Calculated properties

r²SCAN+rVV10 predicts that rock-salt ZnO with 2.08% Si substitution and 2.08% compensating cation vacancies (both per cation site) (no applied stress, one SQS realization with cell contents Zn46SiO48) has an average Bader charge of Zn of 1.34 e, an average Bader charge of Si of 3.29 e and an average Bader charge of O of -1.35 e.

r²SCAN+rVV10 gives zinc blende ZnO with Hf on 2.08% of the cation sites and compensating vacancies on 2.08% of the cation sites (stress-free, one quasi-random Zn46HfO48 cell) an average Bader charge of Zn of 1.28 e, an average Bader charge of Hf of 2.54 e and an average Bader charge of O of -1.28 e.